First-principles data

When H12CrN4Cl2I (C2/m) is calculated with DFT (LDA), the net magnetization is 0.15 μB per atom.